Relaxed structures from a DFT study of Ge on Si's site at the perfect screw dislocation in Si (Fd-3m)

They can include metastable forms and reference structures, such as a clean host or a free molecule. Learned potentials proposed many of the starting structures, and made any amorphous part.

The defect in the dipole's cell (GeSi575, charge -2), relaxed in r2SCAN:
576
Lattice="20.3435 -18.8596 1.9249 19.8426 18.8596 -1.9245 0 0 15.3992" pbc="T T T"
Si 28.891 9.817 -0.958
Si 13.284 8.969 -0.689
Si 26.657 9.075 -0.736
Si 13.277 6.613 -0.624
Si 15.505 9.774 -0.553
Si 24.415 13.01 -0.578
Si 17.761 5.879 -0.462
Si 24.435 5.933 -0.537
Si 19.98 6.685 -0.452
Si 19.974 9.041 -0.495
Si 22.195 9.846 -0.538
Si 15.506 12.131 -0.522
Si 22.191 12.204 -0.488
Si 17.725 12.935 -0.448
Si 17.788 3.525 -0.321
Si 17.706 15.29 -0.317
Si 19.916 16.107 -0.295
Si 15.732 0.367 -0.026
Si 39.062 0.387 0.008
Si 19.851 18.458 -0.045
Si 13.567 -0.451 0.051
Si 5.594 0.445 0.081
Si 28.79 0.536 0.274
Si 24.646 -3.504 0.396
Si 13.504 -2.809 0.363
Si 5.481 2.789 0.363
Si 34.523 3.473 0.39
Si 26.867 -2.696 0.542
Si 32.305 2.649 0.512
Si 11.318 -3.697 0.646
Si 7.713 3.511 0.612
Si 11.306 -6.017 0.719
Si 7.707 5.886 0.706
Si 29.146 -6.671 0.838
Si 30.015 6.672 0.846
Si 30.021 9.03 0.92
Si 9.054 -6.684 1.042
Si 9.924 9.018 0.971
Si 9.923 6.654 1.052
Si 31.361 -5.9 1.184
Si 27.75 3.685 1.238
Si 27.763 6.004 1.167
Si 12.16 9.764 1.192
Si 25.547 9.85 1.237
Si 31.356 -3.525 1.277
Si 14.407 5.849 1.346
Si 25.546 12.214 1.298
Si 6.765 -2.662 1.375
Si 12.2 2.683 1.351
Si 16.63 6.648 1.438
Si 23.322 6.709 1.402
Si 16.626 9.004 1.388
Si 23.318 9.066 1.37
Si 18.847 9.808 1.429
Si 14.383 12.913 1.391
Si 4.547 -3.487 1.497
Si 33.589 -2.804 1.526
Si 25.56 2.804 1.519
Si 14.421 3.49 1.494
Si 21.102 5.905 1.479
Si 18.841 12.163 1.472
Si 21.059 12.97 1.46
Si 10.282 -0.547 1.605
Si 18.912 2.738 1.637
Si 21.124 3.549 1.613
Si 21.032 15.323 1.601
Si 33.478 -0.46 1.805
Si 25.484 0.449 1.809
Si 23.329 -0.382 1.912
Si 2.198 0.419 1.907
Si 12.401 0.358 1.885
Si 18.986 0.388 1.904
Si 35.701 0.36 1.907
Si 16.78 -0.429 1.956
Si 6.672 -0.337 2.03
Si 19.153 -16.121 2.183
Si 21.364 -15.304 2.205
Si 21.279 -3.538 2.21
Si 16.832 -2.782 2.189
Si 21.343 -12.949 2.336
Si 19.087 -6.699 2.341
Si 14.619 -3.587 2.293
Si 23.491 -2.724 2.256
Si 35.652 2.704 2.267
Si 4.355 3.578 2.288
Si 16.878 -12.218 2.376
Si 23.562 -12.146 2.411
Si 16.873 -9.86 2.427
Si 23.563 -9.789 2.443
Si 19.094 -9.055 2.384
Si 14.631 -5.942 2.423
Si 21.306 -5.892 2.352
Si 14.655 -13.024 2.466
Si 25.79 -6.629 2.515
Si 10.154 -2.77 2.515
Si 12.412 -9.087 2.623
Si 25.784 -8.984 2.579
Si 12.416 -6.738 2.631
Si 28.043 -3.5 2.583
Si 31.158 3.489 2.555
Si 28.029 -5.867 2.702
Si 8.811 2.869 2.658
Si 31.154 5.852 2.697
Si 28.84 0.573 2.786
Si 8.706 0.562 2.933
Si 28.893 9.829 2.899
Si 7.935 -5.865 3.032
Si 11.057 5.852 3.045
Si 32.51 -6.745 3.107
Si 28.911 2.874 3.077
Si 26.663 9.072 3.141
Si 7.945 -3.497 3.153
Si 30.252 -2.774 3.224
Si 11.059 3.486 3.187
Si 13.282 6.638 3.231
Si 26.662 6.715 3.153
Si 13.277 9 3.166
Si 24.438 5.932 3.325
Si 15.505 9.782 3.297
Si 22.193 9.84 3.309
Si 15.501 12.138 3.327
Si 24.411 13 3.261
Si 34.717 -3.592 3.444
Si 17.755 5.871 3.386
Si 19.975 6.678 3.394
Si 19.971 9.035 3.352
Si 22.189 12.197 3.359
Si 17.72 12.942 3.404
Si 36.929 -2.785 3.548
Si 3.398 -2.716 3.479
Si 15.56 2.701 3.475
Si 17.777 3.515 3.524
Si 24.452 3.577 3.451
Si 17.697 15.298 3.537
Si 22.242 2.769 3.559
Si 19.909 16.109 3.559
Ge 26.773 -0.336 3.713
Si 3.241 -0.376 3.823
Si 36.876 -0.431 3.782
Si 15.604 0.359 3.831
Si 22.291 0.419 3.83
Si 39.082 0.387 3.834
Si 19.831 18.459 3.829
Si 13.379 -0.457 3.932
Si 20.101 -0.4 3.858
Si 5.406 0.441 3.901
Si 32.507 0.356 3.853
Si 22.49 -16.091 4.104
Si 18.027 -15.344 4.141
Si 17.952 -3.567 4.129
Si 20.163 -2.752 4.107
Si 30.39 -0.55 4.129
Si 24.633 -3.495 4.245
Si 13.49 -2.801 4.212
Si 5.467 2.799 4.214
Si 18.003 -12.988 4.28
Si 24.683 -12.928 4.339
Si 20.222 -12.179 4.271
Si 20.217 -9.822 4.311
Si 15.755 -6.724 4.335
Si 22.435 -6.66 4.301
Si 17.973 -5.922 4.26
Si 34.517 3.489 4.252
Si 13.539 -12.237 4.436
Si 15.756 -9.08 4.368
Si 22.44 -9.018 4.353
Si 24.658 -5.856 4.397
Si 26.857 -2.701 4.37
Si 32.296 2.679 4.391
Si 26.907 -12.149 4.509
Si 13.538 -9.884 4.503
Si 26.91 -9.794 4.521
Si 11.258 -3.524 4.462
Si 7.653 3.685 4.498
Si 11.265 -5.899 4.556
Si 7.667 6.005 4.571
Si 29.148 -6.685 4.694
Si 30.019 6.653 4.688
Si 29.14 -9.044 4.768
Si 9.929 9.027 4.823
Si 30.018 9.016 4.764
Si 9.05 -6.667 4.9
Si 9.92 6.669 4.898
Si 31.401 -6.02 5.019
Si 27.803 5.883 5.031
Si 31.417 -3.7 5.091
Si 27.81 3.507 5.125
Si 12.158 9.779 5.069
Si 25.532 9.872 5.084
Si 6.774 -2.694 5.194
Si 12.211 2.652 5.229
Si 14.406 5.836 5.193
Si 16.627 9.002 5.236
Si 23.313 9.068 5.22
Si 25.532 12.225 5.151
Si 14.385 12.913 5.25
Si 4.553 -3.503 5.335
Si 14.43 3.474 5.348
Si 21.095 5.908 5.328
Si 16.63 6.643 5.288
Si 23.313 6.712 5.252
Si 18.85 9.807 5.277
Si 18.846 12.164 5.317
Si 21.066 12.973 5.307
Si 33.604 -2.813 5.375
Si 25.575 2.792 5.382
Si 21.043 15.33 5.446
Si 8.689 0.535 5.455
Si 18.903 2.739 5.482
Si 21.115 3.553 5.46
Si 33.668 -0.456 5.688
Si 6.57 -0.371 5.734
Si 18.966 0.387 5.73
Si 25.67 0.454 5.69
Si 16.776 -0.432 5.759
Si 23.454 -0.374 5.763
Si 2.195 0.417 5.806
Si 35.831 0.362 5.766
Si 12.3 0.326 5.878
Si 19.161 -16.124 6.028
Si 16.825 -2.783 6.029
Si 21.372 -15.312 6.051
Si 14.614 -3.592 6.138
Si 21.288 -3.529 6.065
Si 23.505 -2.717 6.116
Si 35.672 2.702 6.109
Si 4.353 3.577 6.145
Si 21.349 -12.956 6.184
Si 16.88 -12.211 6.229
Si 19.097 -9.049 6.236
Si 19.091 -6.693 6.195
Si 21.311 -5.885 6.204
Si 14.658 -13.014 6.327
Si 23.568 -12.153 6.261
Si 16.875 -9.853 6.279
Si 23.562 -9.797 6.292
Si 14.63 -5.947 6.264
Si 12.406 -9.087 6.446
Si 25.79 -9.017 6.424
Si 12.407 -6.73 6.434
Si 25.785 -6.655 6.36
Si 28.01 -3.509 6.41
Si 8.818 2.757 6.365
Si 31.124 3.482 6.433
Si 28.012 -5.873 6.55
Si 10.162 -2.879 6.507
Si 31.134 5.851 6.556
Si 30.362 -0.577 6.653
Si 28.891 9.816 6.742
Si 10.266 -0.572 6.783
Si 7.918 -5.861 6.89
Si 30.258 -2.884 6.93
Si 11.041 5.847 6.887
Si 32.505 -6.726 7.005
Si 7.914 -3.497 7.032
Si 11.027 3.48 7.008
Si 26.653 6.725 6.955
Si 13.284 8.968 7.01
Si 26.657 9.073 6.963
Si 28.915 2.756 7.072
Si 13.278 6.613 7.075
Si 15.505 9.774 7.146
Si 24.415 13.01 7.121
Si 17.761 5.878 7.237
Si 24.435 5.933 7.167
Si 19.98 6.684 7.247
Si 19.974 9.041 7.204
Si 22.195 9.846 7.161
Si 15.506 12.131 7.177
Si 22.191 12.204 7.211
Si 34.715 -3.593 7.3
Si 3.418 -2.718 7.321
Si 15.577 2.709 7.333
Si 24.445 3.579 7.298
Si 17.725 12.934 7.252
Si 36.924 -2.783 7.409
Si 22.234 2.768 7.4
Si 17.788 3.525 7.379
Si 17.706 15.289 7.383
Si 19.916 16.106 7.404
Si 32.398 0.322 7.557
Si 22.281 0.415 7.637
Si 3.37 -0.375 7.68
Si 20.075 -0.401 7.686
Si 26.666 -0.372 7.714
Si 36.874 -0.433 7.681
Si 15.732 0.367 7.673
Si 39.063 0.388 7.708
Si 19.852 18.458 7.655
Si 13.567 -0.451 7.751
Si 5.594 0.445 7.781
Si 22.484 -16.089 7.965
Si 18.038 -15.337 7.987
Si 17.942 -3.563 7.976
Si 20.153 -2.752 7.953
Si 28.786 0.533 7.982
Si 18.01 -12.983 8.128
Si 20.228 -12.177 8.117
Si 17.965 -5.919 8.109
Si 24.645 -3.506 8.097
Si 13.504 -2.809 8.062
Si 5.481 2.789 8.062
Si 34.523 3.472 8.09
Si 24.685 -12.927 8.198
Si 20.22 -9.822 8.159
Si 15.75 -9.08 8.219
Si 22.441 -9.018 8.201
Si 15.745 -6.723 8.187
Si 22.436 -6.662 8.151
Si 24.66 -5.864 8.244
Si 26.866 -2.699 8.241
Si 32.305 2.647 8.212
Si 13.523 -12.228 8.29
Si 11.318 -3.698 8.346
Si 7.713 3.51 8.312
Si 26.902 -12.13 8.407
Si 13.522 -9.864 8.351
Si 26.908 -9.779 8.398
Si 11.306 -6.017 8.419
Si 7.707 5.885 8.405
Si 29.146 -6.672 8.541
Si 30.015 6.671 8.545
Si 29.144 -9.035 8.62
Si 30.021 9.03 8.62
Si 9.054 -6.685 8.742
Si 9.925 9.017 8.672
Si 9.923 6.653 8.752
Si 31.361 -5.901 8.884
Si 27.749 3.683 8.94
Si 27.763 6.003 8.867
Si 12.16 9.764 8.892
Si 25.547 9.85 8.936
Si 31.356 -3.525 8.976
Si 14.407 5.848 9.046
Si 25.546 12.214 8.997
Si 6.765 -2.662 9.074
Si 12.2 2.682 9.051
Si 16.63 6.648 9.138
Si 23.321 6.711 9.103
Si 16.626 9.004 9.087
Si 23.318 9.068 9.07
Si 18.848 9.807 9.129
Si 14.383 12.913 9.09
Si 4.547 -3.487 9.197
Si 33.589 -2.804 9.226
Si 25.563 2.797 9.225
Si 14.422 3.49 9.193
Si 21.102 5.905 9.179
Si 18.841 12.163 9.171
Si 21.059 12.97 9.159
Si 10.282 -0.547 9.304
Si 18.911 2.738 9.337
Si 21.123 3.549 9.313
Si 21.032 15.323 9.301
Si 33.477 -0.46 9.505
Si 25.498 0.438 9.543
Si 23.334 -0.382 9.616
Si 2.198 0.419 9.607
Si 12.401 0.358 9.585
Si 18.984 0.388 9.606
Si 35.7 0.36 9.607
Si 16.778 -0.429 9.656
Si 6.672 -0.337 9.729
Si 19.154 -16.12 9.883
Si 21.364 -15.304 9.905
Si 21.278 -3.538 9.91
Si 16.831 -2.782 9.889
Si 21.344 -12.949 10.036
Si 19.087 -6.699 10.041
Si 14.619 -3.587 9.993
Si 23.489 -2.723 9.956
Si 35.652 2.704 9.966
Si 4.356 3.578 9.988
Si 16.878 -12.218 10.076
Si 23.562 -12.145 10.111
Si 16.872 -9.86 10.126
Si 23.563 -9.788 10.142
Si 19.094 -9.055 10.084
Si 14.631 -5.942 10.122
Si 21.306 -5.892 10.051
Si 14.654 -13.024 10.166
Si 25.79 -6.628 10.215
Si 10.154 -2.77 10.214
Si 12.412 -9.088 10.323
Si 25.784 -8.983 10.279
Si 12.416 -6.739 10.331
Si 28.041 -3.495 10.284
Si 31.154 3.482 10.255
Si 28.027 -5.863 10.404
Si 8.811 2.868 10.358
Si 31.151 5.847 10.397
Si 28.804 0.558 10.504
Si 8.706 0.561 10.633
Si 28.893 9.83 10.598
Si 7.935 -5.865 10.732
Si 11.057 5.851 10.745
Si 32.51 -6.745 10.807
Si 28.906 2.865 10.779
Si 26.663 9.073 10.84
Si 7.945 -3.497 10.853
Si 30.252 -2.772 10.924
Si 11.06 3.485 10.887
Si 13.282 6.638 10.931
Si 26.661 6.716 10.852
Si 13.277 9 10.866
Si 24.437 5.934 11.024
Si 15.505 9.782 10.997
Si 22.192 9.841 11.009
Si 15.501 12.138 11.027
Si 24.411 13 10.96
Si 34.717 -3.592 11.143
Si 24.452 3.579 11.15
Si 17.754 5.871 11.085
Si 19.975 6.678 11.094
Si 19.971 9.035 11.052
Si 22.189 12.198 11.058
Si 17.72 12.941 11.104
Si 36.929 -2.785 11.247
Si 3.398 -2.716 11.178
Si 15.56 2.701 11.175
Si 17.776 3.515 11.224
Si 17.697 15.298 11.237
Si 22.242 2.768 11.259
Si 19.909 16.109 11.259
Si 26.769 -0.34 11.41
Si 3.241 -0.376 11.522
Si 36.875 -0.431 11.481
Si 15.603 0.359 11.531
Si 22.29 0.418 11.53
Si 39.082 0.387 11.533
Si 19.831 18.459 11.529
Si 13.378 -0.457 11.631
Si 20.1 -0.401 11.558
Si 5.406 0.441 11.6
Si 32.501 0.356 11.551
Si 22.49 -16.091 11.804
Si 18.027 -15.344 11.841
Si 17.951 -3.568 11.829
Si 20.163 -2.752 11.807
Si 30.382 -0.549 11.831
Si 24.637 -3.488 11.942
Si 13.49 -2.801 11.911
Si 5.467 2.799 11.913
Si 18.003 -12.987 11.98
Si 24.684 -12.928 12.039
Si 20.223 -12.178 11.97
Si 20.219 -9.821 12.011
Si 15.754 -6.725 12.035
Si 22.438 -6.657 12.001
Si 17.972 -5.922 11.96
Si 34.517 3.489 11.951
Si 13.537 -12.24 12.136
Si 15.755 -9.081 12.067
Si 22.441 -9.016 12.053
Si 24.661 -5.85 12.096
Si 26.856 -2.666 12.062
Si 32.296 2.68 12.091
Si 26.907 -12.149 12.209
Si 13.536 -9.886 12.202
Si 26.91 -9.794 12.221
Si 11.258 -3.524 12.161
Si 7.653 3.685 12.198
Si 11.265 -5.899 12.256
Si 7.667 6.005 12.27
Si 29.148 -6.684 12.393
Si 30.019 6.653 12.387
Si 29.139 -9.043 12.467
Si 9.929 9.027 12.522
Si 30.018 9.017 12.464
Si 9.05 -6.667 12.599
Si 9.92 6.669 12.597
Si 31.401 -6.019 12.718
Si 27.803 5.886 12.73
Si 31.416 -3.7 12.791
Si 27.809 3.511 12.823
Si 12.158 9.779 12.768
Si 25.532 9.872 12.784
Si 6.774 -2.694 12.894
Si 12.21 2.652 12.929
Si 14.406 5.836 12.893
Si 16.627 9.002 12.936
Si 23.312 9.069 12.919
Si 25.532 12.226 12.85
Si 14.385 12.913 12.949
Si 4.553 -3.503 13.034
Si 14.429 3.474 13.047
Si 21.095 5.908 13.028
Si 16.629 6.643 12.988
Si 23.312 6.713 12.95
Si 18.85 9.807 12.977
Si 18.846 12.164 13.017
Si 21.066 12.974 13.008
Si 33.603 -2.813 13.074
Si 25.577 2.789 13.076
Si 21.043 15.33 13.146
Si 8.689 0.535 13.154
Si 18.903 2.739 13.182
Si 21.114 3.553 13.159
Si 33.665 -0.455 13.386
Si 6.57 -0.371 13.434
Si 18.964 0.387 13.429
Si 25.69 0.444 13.354
Si 16.774 -0.433 13.458
Si 23.463 -0.373 13.458
Si 2.195 0.417 13.505
Si 35.829 0.362 13.464
Si 12.3 0.326 13.578
Si 19.161 -16.123 13.728
Si 16.824 -2.783 13.729
Si 21.372 -15.312 13.751
Si 14.614 -3.592 13.837
Si 21.29 -3.528 13.765
Si 23.507 -2.715 13.814
Si 35.672 2.702 13.808
Si 4.353 3.577 13.844
Si 21.349 -12.956 13.884
Si 16.88 -12.21 13.929
Si 19.097 -9.048 13.936
Si 19.092 -6.692 13.894
Si 21.313 -5.884 13.903
Si 14.658 -13.014 14.026
Si 23.568 -12.152 13.961
Si 16.876 -9.853 13.979
Si 23.563 -9.796 13.991
Si 14.63 -5.947 13.963
Si 12.406 -9.087 14.146
Si 25.791 -9.015 14.123
Si 12.407 -6.729 14.133
Si 25.786 -6.652 14.058
Si 28.008 -3.499 14.104
Si 8.818 2.757 14.065
Si 31.125 3.484 14.132
Si 28.011 -5.866 14.246
Si 10.162 -2.879 14.206
Si 31.135 5.853 14.255
Si 30.365 -0.577 14.35
Si 10.266 -0.572 14.483
Si 7.918 -5.861 14.59
Si 30.258 -2.883 14.63
Si 11.04 5.847 14.587
Si 32.505 -6.725 14.704
Si 7.914 -3.496 14.731
Si 11.027 3.48 14.708
Si 26.652 6.726 14.654
Si 28.915 2.759 14.768
Si 34.714 -3.593 14.999
Si 3.418 -2.718 15.02
Si 15.577 2.709 15.033
Si 24.445 3.579 14.99
Si 36.924 -2.783 15.108
Si 22.234 2.768 15.099
Si 32.398 0.323 15.257
Si 22.282 0.415 15.33
Si 3.37 -0.375 15.38
Si 20.076 -0.401 15.382
Si 26.669 -0.371 15.398
Si 36.873 -0.433 15.38
Si 22.484 -16.089 15.665
Si 18.038 -15.337 15.686
Si 17.943 -3.563 15.675
Si 20.154 -2.751 15.652
Si 18.01 -12.983 15.827
Si 20.228 -12.177 15.816
Si 17.965 -5.919 15.809
Si 24.685 -12.927 15.898
Si 20.221 -9.822 15.859
Si 15.75 -9.079 15.918
Si 22.442 -9.018 15.901
Si 15.746 -6.723 15.886
Si 22.437 -6.661 15.851
Si 24.661 -5.863 15.943
Si 13.523 -12.227 15.989
Si 26.902 -12.13 16.107
Si 13.522 -9.863 16.05
Si 26.908 -9.779 16.097
Si 29.144 -9.035 16.318
